beta-Ga2O3 (C2/m), vanadium (V, which isn't a vacancy) on Ga's site, on the 4i site with 6 O neighbours at a mean 2.00 Å
functional: r²SCAN
distance from the V atom to its nearest neighbour, O (charge +2): 1.77 Å
displacement of the V atom from the lattice site (charge +2): 0.11 Å
distance from the V atom to its nearest neighbour, O (charge +1): 1.87 Å
displacement of the V atom from the lattice site (charge +1): 0.04 Å
distance from the V atom to its nearest neighbour, O (charge 0): 1.95 Å
displacement of the V atom from the lattice site (charge 0): 0.02 Å

bixbyite In<sub>2</sub>O<sub>3</sub>, vanadium-on-In substitution, at the 24d position, 6 × O at ⟨d⟩ = 2.19 Å
functional: r²SCAN
distance from the V atom to its nearest neighbour, O (charge +2): 1.82 Å
displacement of the V atom from the lattice site (charge +2): 0.09 Å
distance from the V atom to its nearest neighbour, O (charge +1): 1.88 Å
displacement of the V atom from the lattice site (charge +1): 0.05 Å

Pb<sub>2</sub>ZrTiO<sub>6</sub> (No. 160), vanadium-on-Zr substitution
functional: DD-RSH-CAM
distance from the V atom to its nearest neighbour, O (charge -2): 2.11 Å
displacement of the V atom from the lattice site (charge -2): 0.13 Å
distance from the V atom to its nearest neighbour, O (charge -3): 2.10 Å
displacement of the V atom from the lattice site (charge -3): 0.13 Å

MgO (No. 225), vanadium-on-Mg substitution
functional: DD-RSH-CAM
distance from the V atom to its nearest neighbour, O (charge 0): 2.14 Å
displacement of the V atom from the lattice site (charge 0): 0.00 Å

cubic Y<sub>2</sub>O<sub>3</sub> (No. 206), vanadium-on-Y substitution, at the 24d position, 6 × O at ⟨d⟩ = 2.28 Å
functional: DD-RSH-CAM
distance from the V atom to its nearest neighbour, O (charge +2): 1.71 Å
displacement of the V atom from the lattice site (charge +2): 0.29 Å
distance from the V atom to its nearest neighbour, O (charge +1): 1.85 Å
displacement of the V atom from the lattice site (charge +1): 0.06 Å
distance from the V atom to its nearest neighbour, O (charge 0): 2.07 Å
displacement of the V atom from the lattice site (charge 0): 0.02 Å

monoclinic ZrO2 (P21/c), vanadium (V, which isn't a vacancy) on Zr's site
functional: HSE
distance from the V atom to its nearest neighbour, O (charge -2): 2.05 Å
displacement of the V atom from the lattice site (charge -2): 0.22 Å

α-quartz SiO<sub>2</sub> (No. 154), vanadium-on-Si substitution
functional: HSE
distance from the V atom to its nearest neighbour, O (charge +1): 1.68 Å
displacement of the V atom from the lattice site (charge +1): 0.03 Å
distance from the V atom to its nearest neighbour, O (charge 0): 1.76 Å
displacement of the V atom from the lattice site (charge 0): 0.08 Å
distance from the V atom to its nearest neighbour, O (charge -1): 1.84 Å
displacement of the V atom from the lattice site (charge -1): 0.12 Å

Si<sub>2</sub>ON<sub>2</sub> (No. 36), vanadium-on-Si substitution
functional: HSE
distance from the V atom to its nearest neighbour, O (charge -2): 1.91 Å
displacement of the V atom from the lattice site (charge -2): 0.29 Å